Computed values

rhombohedral SiNH6F (R3m, #160), at 1 GPa / HSE06+BSE / median energy of the optical transitions: 8.691 eV
PbNi2F6 (P-31m) / WC / hole mass (harmonic mean over directions): 2.486 m_e / largest spin moment on one atom: 1.671 μB
monoclinic Ag2InBi2 (P21/m, #11) / PBEsol (remark: doubtful) / density of states within about 0.2 eV of the Fermi level: 0.440 states/eV per atom
monoclinic W2TiS5Te (Cm, #8) / HSE06+D3 / volume: 19.8 Å³/atom
monoclinic Sr3MoO6 (C2/m, #12), at 10 GPa / r2SCAN / volume: 13.8 Å³/atom
tetragonal Ni2FeGaN (P4/mmm, #123) / r2SCAN / density: 7.994 g/cm³ / mean distance to the nearest neighbour: 2.037 Å / lattice constant a: 3.759 Å / lattice constant c: 3.777 Å / mean distance from the Ni site to its 2 nearest neighbours: 1.880 Å
tetragonal CuZrP2 (P4/nmm, #129) / HSE06 / bulk modulus: 141 GPa
LaNiAs (P63/mmc), on the lattice of LaNiSb / rMS-RPBEl / magnetic moment: 0.00 μB/atom
trigonal Li2MgNi3H9 (P-3m1, #164), -3% (0001) biaxial strain / r2SCAN / lattice constant a: 4.456 Å / lattice constant c: 5.765 Å / density: 3.742 g/cm³ / mean distance to the nearest neighbour: 1.726 Å / shortest distance from Li to its first shell of neighbours: 2.209 Å / longest distance from Li to its first shell of neighbours: 2.410 Å
SrPdCu4 (P-6m2), +0.75% biaxial strain in the (0001) plane / r2SCAN / volume: 16.4 Å³/atom
chalcopyrite ZnSiAs2, uniaxial strain ∥ [001]: +1.2% / HSE06 / lattice constant a: 5.602 Å / lattice constant c: 11.05 Å / density: 4.658 g/cm³ / mean distance to the nearest neighbour: 2.391 Å / shortest distance from Zn to its first shell of neighbours: 2.466 Å / longest distance from Zn to its first shell of neighbours: 2.466 Å [measured: unstrained ZnSiAs2 (chalcopyrite, I-42d): a = 5.61, c = 10.88 Å (298 K), density = 4.7 g/cm³]
rhombohedral Pb4CdS2Se3 (R-3m, #166), at the lattice parameters of Pb4MgS2Se3 / PET-OMat-S (machine-learned potential) / elastic constant C44: 28.85 GPa / Poisson's ratio (Hill average): 0.332 / longitudinal speed of sound in a polycrystal: 3.308 km/s / transverse speed of sound in a polycrystal: 1.659 km/s / elastic Debye temperature: 184.7 K
tetragonal Y5Cu4Ga (P4/mmm, #123), at 2 GPa / r2SCAN / calculated band gap: 0.00 eV
AgCrTe2 (Cm) / LDA (remark: not the ground state) / largest spin moment on one atom: 3.245 μB
monoclinic B6As5Sb (Cm, #8), -2% (001) biaxial strain / SCAN+rVV10 / hole mass (harmonic mean over directions): 0.231 m_e
tetragonal Ca3HfCrO7 (I4mm, #107) / PBEsol+DMFT / calculated band gap: 0.00 eV
rhombohedral Ga6AlP6As (R3m, #160) / SevenNet-0+D3(BJ) (machine-learned potential) / lowest optical phonon at the zone centre (negative if imaginary): 34.43 cm⁻¹
CsScHgF6 (P312) / r2SCANh / calculated band gap: 4.98 eV
trigonal Sc2Ge2O5 (P-3m1, #164) / r2SCAN+rVV10 / volume: 12.9 Å³/atom
tetragonal ordered Al0.8Ga0.2N (I-4, #82) / PET-MAD-S 1.6 (machine-learned potential) / volume: 10.6 Å³/atom
rhombohedral NaClF6 (R-3, #148) / LDA (remark: doubtful) / electron effective mass: 1.98 m_e
tetragonal Fe2NiPt (P4/mmm, #123) / SCAN+rVV10 / formation energy: -0.35 eV/atom
rhombohedral ScBiS3 (R3c, #161), +2% (0001) biaxial strain / HSE06 / calculated smallest direct gap: 2.625 eV / energy relative to the unstrained cell: 5.624 meV/atom / mean in-plane stress, positive in tension: 1.971 GPa
ZrPt5Ag2 (I4/mmm) / PBEsol / density of states within about 0.2 eV of the Fermi level: 0.625 states/eV per atom / shear modulus (Hill average): 76.49 GPa / Young's modulus (Hill average): 204.5 GPa / elastic constant C11: 290.4 GPa / elastic constant C12: 169.2 GPa / elastic constant C13: 174.8 GPa